Calculated properties

Task: estimate the r²SCAN result for diffusion of interstitial bromine in zinc-blende ZnS in No. 216 (path: the lowest for long-range travel, charge +1) (remark: not checked against measurements).
Answer: lowest principal value of the saddle's elastic dipole less the ground state's orientation average (positive if it expands the crystal) -2.9 eV, middle principal value of the saddle's elastic dipole less the ground state's orientation average (positive if it expands the crystal) -1.8 eV and highest principal value of the saddle's elastic dipole less the ground state's orientation average (positive if it expands the crystal) 2.4 eV

Task: estimate the r²SCAN+rVV10 result for an F atom (bonded to C; F-C 1.30 Å; one of 2 alike) of intact adsorbed hexafluorobutadiene on bare (0001) face of beta-Si$_{3}$N$_{4}$ (surface coverage 0.67 nm⁻²) (remark: the surface is metastable, as it has a lower form; at best metastable, as a reacted form is lower).
Answer: height above the adsorbate-free surface's top heavy atom 4.1 Å

Task: estimate the r²SCAN+rVV10 with HSE06 band edges result for Cu$_\text{i}$ in antimonselite (antimony(III) selenide) (best-case growth conditions for incorporation, μ_Cu = -0.02 eV with the elemental standard state as zero) (remark: a lower state may be missing; not checked against measurements).
Answer: formation energy with Fermi level at valence band top (charge +3) -0.67 eV, formation energy with Fermi level at valence band top (charge +2) -0.30 eV, formation energy with Fermi level at valence band top (charge +1) -0.50 eV, formation energy with Fermi level at valence band top (charge -1) 1.78 eV and formation energy with Fermi level in mid gap 0.20 eV

Q: What does HSE06 on r²SCAN geometries give for a Zn atom (bonded to 4 O; 3.21 Å from the defect) at an O vacancy holding two H (charge 0; as two H on metals; the missing O was bonded to 1 Ga and 3 Zn; nearest metals Zn at 2.0 Å, Ga at 2.2 Å, Zn at 2.3 Å, Zn at 2.3 Å and Ga at 3.3 Å) in amorphous GaZnO_x (Ga/Zn = 1/2) (remark: such values missed their lab check; a learned potential made the glass; the sign means little, as η is near 1)?
A: The quadrupole coupling C_Q of ⁶⁷Zn is 32.1 MHz.

Q: What does HSE06 give for substitutional In on the As site near the In-terminated InAs(001) surface covered with HfO$_{2}$ (1.1 Å into the InAs from interface 2, the lower cation-terminated (001) face of InAs against HfO2, at a site bonded to 4 In) (remark: one site in one model; one charge is only metastable; includes a wider rearrangement of the stack; not converged with the cell's size; this method missed its lab check; includes rebonding)?
A: The vertical level above valence band of InAs (charge +3 to +4) is -0.37 eV, the relaxation energy after the vertical transition (charge +3 to +4) is 1.20 eV and the mass-weighted displacement ΔQ between the charge states (+4/+3) is 10.8 amu^½ Å.

Q: What does HSE06 (partly with r²SCAN force constants) + T-matrix and Boltzmann transport give for Fe$_\text{Ga}$ in α-gallia in No. 167 (1 × 10^20 defects per cm^3, each with charge +2 and 3 unpaired electrons, no scattering by free carriers, mean over crystal directions) (remark: the same calculation in r2SCAN missed its lab check on dopants that give free carriers; the defect's scattering is probably a little low; leaves out scattering by the defect's spin or reorientation)?
A: The reduction of the lattice thermal conductivity at 300 K is 9.4 % and the added thermal resistivity at 300 K is 7.0 m K/kW.

Q: What does HSE06 give for Ir on Zr's site in monoclinic ZrO2 in P21/c (net spin 3 μB at charge +2 and 2 μB at charge +1) (remark: the spin is unsure; the host also self-traps holes; such energies were too low in their lab check)?
A: The vertical emission energy if radiative (hole capture at charge +1) is 0.28 eV and the vertical photoionization energy (hole release from charge +2) is 1.97 eV.

Task: estimate the r²SCAN result for an O atom (bonded to 1 In and 2 Ga; 3.57 Å from the defect) at interstitial H (charge -1; as a hydroxyl; nearest metals Zn at 2.4 Å, Ga at 2.5 Å, Zn at 2.6 Å, Ga at 2.6 Å and In at 3.1 Å) in non-crystalline In–Ga–Zn oxide with [In]:[Ga]:[Zn] = 1:4:1 (remark: not checked against measurements; a learned potential made the glass; metals trap two of the electrons, and in HSE06 such forms are almost never as stable as charge +1; includes a lasting rearrangement of the glass; without the cell's charged background, about 0.2 eV higher per unit of positive charge; with the core hole its sign may differ).
Answer: initial-state O 1s binding-energy shift (relative to its element's mean in the defect-free film) -0.30 eV and initial-state O 1s binding-energy shift (relative to the same atom without the defect) 0.01 eV

Task: estimate the r²SCAN+rVV10 result for a surface O atom (bonded to 2 H and Al; accepting an H bond from O, donating an H bond to O; 0.1 Å above the adsorbate-free surface's top heavy atom) beside reacted HCl (split into Cl (on Al) and H (on O)) on hydroxylated α-Al2O3(1-102), with 4.1 terminal OH and 4.1 bridging OH per nm² (coverage 0.82 per nm²) (remark: other products may be lower).
Answer: shortest bond length O-H 0.97 Å, longest bond length O-H 1.03 Å, bond length O-Al 1.92 Å, hydrogen-bond length from H to its acceptor (accepted from O) 2.29 Å and hydrogen-bond length from H to its acceptor (donated to O) 1.52 Å

Q: What does r²SCAN with a full core hole give for an O atom (neighbours Ga at 1.90 Å (which has 3 O), In at 2.10 Å (6 O), In at 2.17 Å (6 O); 2.13 Å from the defect) at an O vacancy (charge 0; the missing O was bonded to 1 In and 2 Ga; nearest metals Ga at 1.5 Å, Ga at 1.7 Å, In at 2.3 Å, In at 3.5 Å and In at 3.6 Å) in amorphous In-Ga oxide (In:Ga = 1:1) (1 eV broadening, energy scale calibrated to ZnO's measured peak) (remark: such values missed their lab check; a learned potential made the glass)?
A: The onset of the O K-edge absorption (where the cross-section reaches 0.25 Mb) is 531.09 eV, the centroid of the O K-edge absorption (over 528 to 548 eV) is 538.44 eV, the peak energy of the O K-edge absorption (1st of 4 peaks) is 533.1 eV, the peak energy of the O K-edge absorption (2nd of 4 peaks) is 537.5 eV, the peak energy of the O K-edge absorption (3rd of 4 peaks) is 539.7 eV and the peak energy of the O K-edge absorption (4th of 4 peaks) is 545.5 eV.

Q: What does ωB97M-V//ωB97X-D3(BJ) give for the gas-phase dissociative ionization e⁻ + TiCl3(Me-amd) → TiCl2(Me-amd) + Cl⁺ + 2 e⁻ (Me-amd: N,N'-dimethylacetamidinato) (remark: not checked against measurements)?
A: The thermochemical threshold energy at 0 K is 16.15 eV.

Q: What does r²SCAN on r²SCAN+rVV10 geometries give for reacted Si2H6 (split into H3OSi (with OH from the slab, on Ge) and H4Si (with no bond to the surface)) on Ge(100)-(2×1), with one OH and one H on each dimer, and every OH on the same side of the row (coverage 0.78 per nm²) (remark: other products may be lower)?
A: The shift of the vacuum level by the adsorbate (relative to the adsorbate-free surface) is 0.10 eV.

Task: estimate the HSE06 on r²SCAN+rVV10 geometries result for Gd-doped polar orthorhombic HfO$_{2}$ (Pca2₁) with Gd on 6.25% of cation sites and charge-compensating vacancies on 1.56% of O sites ((001) thin film, +2% epitaxial strain, one Hf$_{30}$Gd$_{2}$O$_{63}$ SQS supercell, lowest unconstrained path found for ferroelectric switching of 32 f.u.) (remark: 4f levels left out).
Answer: calculated band gap (at the transition state) 5.10 eV

Task: estimate the r²SCAN result for an added La atom in a-Ru$_{72}$B$_{28}$ (geometry-optimized from the largest cavities, site average) (remark: a learned potential made the glass).
Answer: Bader charge of La (at rest) 1.40 e, Bader volume of La (at rest) 17.4 Å³, magnetic moment of La (at rest) 0 μB and distance from La to its nearest atom (at rest) 2.74 Å

Q: What does RPBE on rescaled r²SCAN geometries give for an extra Cl atom in amorphous Ta50N32O18 (in one cell, at the most stable site, with nearby atoms Ta 2.47, Ta 2.55, Ta 2.75, Ta 2.77 Å away, without zero-point energy) (remark: not checked against measurements; a cell of the glass isn't fully settled; a most stable site has a host atom moved to another place, and a lower one may have been missed; a learned potential made the glass)?
A: The solution energy at the most stable site (per atom, from Cl2 gas) is -0.73 eV.

Task: estimate the ωB97M-V//r²SCAN+rVV10 result for the reaction O-H* + Hf(MeCp)2Me(OMe) → O-Hf(MeCp)2Me* + MeOH (first ligand exchange) on hydroxylated monoclinic HfO2(-111), with 2.3 terminal OH and 2.3 bridging OH per nm² (1.31 nm² cell) (remark: r2SCAN+rVV10 missed its lab check on barriers; a lower path may exist).
Answer: activation barrier (largest rise from a minimum to a saddle) 0.65 eV

Q: What does HSE06 ΔSCF on r²SCAN geometries give for B on C's site next to Mg on Si's site in 4H-SiC in P63mc (4H polytype, charge -1, on the C site with 4 Si at 1.89 Å and the Si site with 4 C at 1.89 to 1.90 Å, atom: Mg with 3 C at 2.05 to 2.06 Å and 1 B at 2.31 Å, part of the defect) (remark: such values missed their lab check, which had only other elements; the frozen core may make Mg's shifts 10 to 20% too large)?
A: The core-level Mg 2p binding-energy shift (relative to Mg on Si's site at charge -2) is 1.26 eV.

Q: What does RPBE at r²SCAN's lattice give for the P$_\text{Te}$–P$_\text{Te}$ pair in cubic cadmium telluride (charge +2, C1 symmetry, local vibrational mode: the highest of 7 found about its light atoms, shared by the defect's P and P)?
A: The harmonic wavenumber (64-site cell, one k-point) is 425 cm-1.

Task: estimate the PW6B95-D3(BJ)//ωB97X-D3(BJ) result for the gas-phase proton-transfer reaction WOF$_{3}$I + HI → WOF$_{2}$I$_{2}$ + HF (remark: the same calculation in ωB97M-V missed its lab check on transition metals' reaction enthalpies).
Answer: reaction enthalpy at 298 K 21.4 kJ/mol

Task: estimate the HSE06 on r²SCAN geometries result for the recoil ejection of Ni from the surface of bare NiO(100) slab (nickel at a depth of 0.01 Å from the slab's highest atom, attached through 5 Ni–O bonds, recoiling perpendicularly outward, 0 K, 1.38 nm² cell) (remark: not checked against measurements).
Answer: frozen-atom removal energy (to take neutral Ni far away with every atom frozen) 9.24 eV

Task: estimate the optB88-vdW//rev-vdW-DF2 result for CH$_{3}$CHI(ads) on Ru(0001) (1.9 CH3C5H4/nm² preadsorbed) (A = 1.59 nm²) (remark: the same calculation in rev-vdW-DF2 missed its lab check on clean surfaces; an adsorbed state may be short-lived).
Answer: formation energy (against CH4(g), HI(g) and H2(g)) 1.99 eV

Q: What does r²SCAN give for O substituting for P at the (110) antiphase boundary in GaP (gallium(III) phosphide) in No. 216 (with an in-plane translation away from the ideal structure, q = +1) (remark: not checked against measurements; the reference site may not be converged; the charge may not stay on the guest)?
A: The segregation energy (on the site nearest the fault plane, negative if bound) is 0.321 eV and the segregation energy (on the lowest site near the fault, negative if bound) is -0.296 eV.

Q: What does r²SCAN give for an O atom (bonded to 2 Ga and 1 Zn; 2.76 Å from the defect) (the higher in shift of 2 such) at an O vacancy (charge 0; the missing O was bonded to 1 In and 2 Ga; nearest metals Ga at 1.6 Å, Ga at 1.8 Å, In at 2.5 Å, Ga at 3.0 Å and Zn at 3.2 Å) in amorphous In-Ga-Zn oxide (In:Ga:Zn = 1:3:2) (remark: not checked against measurements; a learned potential made the glass; with the core hole its sign may differ)?
A: The initial-state O 1s binding-energy shift (relative to its element's mean in the defect-free film) is 0.36 eV and the initial-state O 1s binding-energy shift (relative to the same atom without the defect) is 0.21 eV.

Q: What does rev-vdW-DF2 give for the reaction C2H5* → CH3CH* + H* on Si-terminated HfSi(210) (axes b < c < a) (remark: not checked against measurements)?
A: The reaction energy (each species adsorbed separately) is -0.37 eV.

Task: estimate the harmonic transition-state theory on RPBE//rev-vdW-DF2 result for the reaction Pt(CH2CHCH2)* → Pt(CH2CCH2)* + H* on Pt(111).
Answer: log10 of the forward rate constant in s⁻¹ (200 °C) 0.4, log10 of the forward rate constant in s⁻¹ (300 °C) 2.6, log10 of the forward rate constant in s⁻¹ (400 °C) 4.1 and log10 of the backward rate constant in s⁻¹ (300 °C, per site at unit coverages) 5.8

Task: estimate the LC-ωPBE-D3(BJ)/SMD//B3LYP-D4 result for the attack of H$_{3}$PO$_{4}$(aq) that breaks the Si–N bond of SiF$_{3}$-NHSiH$_{3}$ (a cluster representing silicon nitride) (1 additional explicit water molecule(s), etchant 1 mol/L, associative pathway) (remark: this method missed its lab check).
Answer: Gibbs energy of the third intermediate relative to the separated reactants (adduct, 25 °C) -34.0 kJ/mol, Gibbs energy of the fourth transition state relative to the separated reactants (Si-N breaks and 2 H transfers, 25 °C) 20.6 kJ/mol and Gibbs energy of the product complex relative to the separated reactants (25 °C) -52.4 kJ/mol

Q: What does r²SCAN give for an O atom (bonded to 2 In and 1 Ga; 2.89 Å from the defect) at an O vacancy (charge +2; the missing O was bonded to 1 In and 2 Ga; nearest metals Ga at 2.0 Å, In at 2.6 Å, Zn at 2.8 Å, Ga at 2.8 Å and Ga at 3.2 Å) in low-density a-InGaZnO$_{4}$ (ρ = 5.24 g/cm³) (remark: such values missed their lab check; a learned potential made the glass; includes a lasting rearrangement of the glass)?
A: The quadrupole coupling C_Q of ¹⁷O is 5.19 MHz and the field-gradient asymmetry η is 0.30.

Q: What does HSE06 ΔSCF on r²SCAN+rVV10 geometries give for an O atom (bonded to C, and to C of the surface; accepting an H bond from O) of intact adsorbed acetylacetone (enol) on bare diamond(100), with symmetric dimers (2×1) (coverage 0.99 per nm²) (remark: not checked against measurements; at best metastable, as a reacted form is lower)?
A: The core-level O 1s binding-energy shift (relative to O bonded to C in gaseous Hacac) is 0.79 eV.

Q: What does r²SCAN on r²SCAN+rVV10 geometries give for an O atom (bonded to C, and to Ti of the surface; one of 2 alike) of intact adsorbed Mo(CO)6 on clean (101) face of TiO$_{2}$ in the anatase structure (surface coverage 0.86 nm⁻²)?
A: The Bader charge of O (ground state) is -1.18 e, the Bader charge of O (with the core hole, counting its charge) is -0.72 e and the adsorbate's gain of Bader electrons with the core hole (which overstates the charge transfer) is 0.07.

Q: What does HSE06 give for O interstitial near the amorphous Al$_{2}$O$_{3}$/amorphous In$_{3}$GaZn$_{2}$O$_{8}$ interface (2.7 Å into the amorphous In3GaZn2O8 from interface 1, bonded to 1 In + 1 O + 1 Zn at charge +1, bonded to 2 Ga + 1 In at charge -2) (remark: one site in one model; the glass itself may hold the carrier; the defect moves or rebonds away from this site; not converged with the cell's size; its depth differs with its charge; this method missed its lab check)?
A: The transition level above valence band of amorphous In3GaZn2O8 (+1/0) is 1.39 eV, the transition level below conduction band of amorphous In3GaZn2O8 (+1/0) is 0.87 eV, the transition level above valence band of amorphous Al2O3 (+1/0) is 1.22 eV and the transition level below conduction band of amorphous Al2O3 (+1/0) is 4.21 eV.

Q: What does HSE06 give for Mg on Al's site next to a vacancy of Al in wurtzite AlN in P63mc (charge 0, spin 1, about Cs symmetry, nucleus: Al with 4 N at 1.87 to 1.88 Å, 5.11 Å from the atom with the most spin, mean of 2 alike) (remark: the ground state is unsure; may be spin-contaminated; the isotropic part lacks core polarization)?
A: The principal ²⁷Al hyperfine value (smallest in size) is -13.1 MHz, the principal ²⁷Al hyperfine value (middle in size) is -14.8 MHz and the principal ²⁷Al hyperfine value (largest in size) is -15.6 MHz.

Task: estimate the rev-vdW-DF2 result for the reaction cyclo[CH2CH2CHCHCH]* → CpH* + H* on Al/Cu-terminated η2-CuAl(001) (axes b < c < a) (remark: this method missed its lab check).
Answer: activation barrier from the adsorbed reactant 1.12 eV